DFT results

Calculations on a Zn atom (neighbours O at 1.91, 2.01 and 2.05 Å; H at 1.64 Å; nearest metal Ga at 3.00 Å; 1.64 Å from the defect) at an O vacancy holding one H (charge -1; as H on metal; the missing O was bonded to 1 In, 1 Ga and 1 Zn; nearest metals Zn at 1.5 Å, Ga at 1.6 Å, In at 2.4 Å, Ga at 3.1 Å and Zn at 3.3 Å) in amorphous phase of In-Ga-Zn-O with 1:3:2 cation stoichiometry with HSE06 ΔSCF on r2SCAN geometries (remark: not checked against measurements; a learned potential made the glass; the structure isn't a minimum in HSE06; metals trap two of the electrons, and in HSE06 such forms are almost never as stable as charge +1; without the cell's charged background, about 0.2 eV higher per unit of positive charge) yield a core-level Zn 2p binding-energy shift (relative to its element's mean in the defect-free film) of -0.32 eV.
With HISS, we obtain for a Ge-vacancy complex (GeC–VC) in diamond (C) (net spin moment: 2 μB for charge 0, 1 μB for charge -1) (remark: such values missed their lab check) an emission width at 0 K (electron capture at charge 0) of 0.24 eV and an emission width at 0 K (hole capture at charge -1) of 0.09 eV.
Calculations on H atom transfer from adsorbed CH4 to the Al-terminated Al3Ta(110) surface, leaving CH3* with optB88-vdW//rev-vdW-DF2 (remark: not checked against measurements) yield a reaction energy (each species adsorbed separately) of 0.49 eV.
Calculations on an O vacancy in amorphous InGaZnO4 (cooled at 3 K/ps) (mean over samples) with r2SCAN + transition-state theory (remark: a learned potential made the glass; not checked against measurements) yield a log10 of the defect's diffusivity in cm²/s (at 100 °C, Fermi level at the conduction band minimum, with trapping at charge 0) of -21.5, a log10 of the defect's diffusivity in cm²/s (at 200 °C, Fermi level at the conduction band minimum, with trapping at charge 0) of -17.1, a log10 of the defect's diffusivity in cm²/s (at 300 °C, Fermi level at the conduction band minimum, with trapping at charge 0) of -14.4 and a log10 of the defect's diffusivity in cm²/s (at 400 °C, Fermi level at the conduction band minimum, with trapping at charge 0) of -12.4.
Calculations on the nearest metal to an H on metal at interstitial H (charge -1) in amorphous In-Zn mixed oxide with a molar In-to-Zn ratio of 2:1 with LAK on r2SCAN geometries (remark: such values missed their lab check; a learned potential made the glass; most sites probably have a lower form) yield a size of the quadrupole coupling C_Q of ⁶⁷Zn (mean over 4 sites where that is Zn) of 19.9 MHz, a size of the quadrupole coupling C_Q of ⁶⁷Zn (lowest of 4 sites where that is Zn) of 16.5 MHz, a size of the quadrupole coupling C_Q of ⁶⁷Zn (highest of 4 sites where that is Zn) of 23.3 MHz and a scatter (1σ) of the size of the quadrupole coupling C_Q of ⁶⁷Zn (over 4 sites where that is Zn) of 2.8 MHz.
With ωB97M-V//ωB97X-D3(BJ), we obtain for the dissociative attachment process e + HfCl3(NC4H8) → Cl⁻ + HfCl2(NC4H8) in the gas phase (ligand: pyrrolidino) (remark: not checked against measurements) a thermochemical threshold energy at 0 K of 1.75 eV.
With harmonic transition-state theory on optB88-vdW//rev-vdW-DF2, we obtain for the reaction CHCHCHCC* → CHCHCH* + C2* on Al-terminated θ-CuAl2(001) (remark: the same calculation in rev-vdW-DF2 missed its lab check on barriers) a log10 of the forward rate constant in s⁻¹ (200 °C) of 4.3, a log10 of the forward rate constant in s⁻¹ (300 °C) of 5.9, a log10 of the forward rate constant in s⁻¹ (400 °C) of 7.0 and a log10 of the backward rate constant in s⁻¹ (300 °C, per site at unit coverages) of 6.3.
With r2SCAN meta-GGA, we obtain for a Si dangling bond (three C back bonds) near the interface of SiO2 with the polar faces of 4H-SiC (0.8 Å into the 4H-SiC from interface 1, the Si face, (0001), of 4H-SiC against SiO2, total charge 0, reaction: Si• + NH3 → Si-NH2 + H) (remark: one path at one site in one model; an end point may not be fully relaxed; more than one step, with one saddle converged; the path dips below its start; not checked against measurements) a forward barrier of 2.21 eV.
With a collision-limit estimate on CCSD(T)//PBE0-D3(BJ) with Lindemann falloff, we obtain for the gas-phase reaction CHICO → CHI + CO (remark: not checked against measurements; a ground state's spin is unsure) a log10 of an upper bound on the rate constant in s⁻¹ (300 °C, in 100 Pa of N2) of -10.2.
With r2SCAN+rVV10, we obtain for a free-standing α-Al2O3(11-20) thin film (corundum, R-3c, 6 cation layers) (2 O replaced with 2 NH per face per 36 Å² surface unit cell, indices based on a 4.8 × 4.8 × 13.0 Å unit cell) (remark: the same calculation in HSE06 missed its lab check; sensitive to the arrangement of H; the k-mesh can miss a band edge) an ionisation energy (from the bulk band edge, mean of both faces) of 6.64 eV.
With HSE06 (relaxed in HSE06), we obtain for interstitial H2 in amorphous Ga-Zn-O (Ga:Zn = 1:1) (remark: a learned potential made the glass; not checked against measurements) a standard deviation over sites beside voids of the lowest single-hop barrier (charge 0, from H2 to one H on metal and a hydroxyl) of 0.36 eV and a standard deviation over sites beside voids of the lowest single-hop barrier (charge 0, H2 moves to another place) of 0.43 eV.
Calculations on the reaction [C5H7O2]* + HfCl4 → Cl* + [C5H7O2]HfCl3* at a full inhibitor layer of acetylacetone (enol) (bound by Hacac → C5H7O2* + ½ H2; 2.7 per nm²) on clean (110) surface of tungsten (1.48 nm² surface unit cell, gas-phase pressure of 10 Pa) with transition-state theory on r2SCAN+rVV10 (remark: not checked against measurements; a higher saddle may lie on the way; an unconfirmed saddle; with estimated vibrations) yield a log10 of the prefactor of the reaction from the adsorbed state in s⁻¹ (250 °C) of 11.8 and a log10 of the rate constant of the reaction from the adsorbed state in s⁻¹ (250 °C) of 2.7.
Calculations on CH3CH(CH3)NCHCHN(ads) → CH3CH(CH3)NCHCH(ads) + N(ads) on NiSi(111) with mixed Ni/Si termination with harmonic transition-state theory on r2SCAN+rVV10//rev-vdW-DF2 (remark: the same calculation in rev-vdW-DF2 missed its lab check on barriers) yield a log10 of the forward rate constant in s⁻¹ (200 °C) of 1.7, a log10 of the forward rate constant in s⁻¹ (300 °C) of 3.7, a log10 of the forward rate constant in s⁻¹ (400 °C) of 5.0 and a log10 of the backward rate constant in s⁻¹ (300 °C, per site at unit coverages) of -3.9.
With r2SCAN meta-GGA, we obtain for H_i defect in amorphous In-Ga-Zn oxide, cation ratio In:Ga:Zn = 2:1:1 (q = +1, O–H group with O–In = 2.08, 2.29, 2.51 Å and H···O = 1.8 Å to the next O) (remark: a learned potential made the glass; this method's wavenumbers just missed their lab check) a harmonic O-H stretch wavenumber of 3370 cm-1, a O-H bond length of 0.982 Å and a Bader charge of H of 0.60 e.
With r2SCAN+rVV10, we obtain for the P21/c monoclinic phase of ZrO2 with Y dopants on 6.25% of cation sites and Ta co-dopants on 6.25% (zero external stress, random alloy modelled by one Zr28Y2Ta2O64 SQS) a monoclinic angle of 99.0 degrees and a volume per cation site of 35.11 Å³.
Calculations on the gas-phase abstraction Ru(PhEt)(chd) + CH3 → Ru(cyclo[CH2CHCHCHCHCH])(PhEt) + CH4 (PhEt: ethylbenzene, chd: 1,3-cyclohexadiene) with transition-state theory with Eckart tunneling on ωB97M-V//ωB97X-D3(BJ) (remark: not checked against measurements) yield a log10 of the reaction probability per collision (100 °C, high-pressure limit) of -8.8, a log10 of the reaction probability per collision (200 °C, high-pressure limit) of -8.0, a log10 of the reaction probability per collision (300 °C, high-pressure limit) of -7.4 and a log10 of the reaction probability per collision (400 °C, high-pressure limit) of -6.9.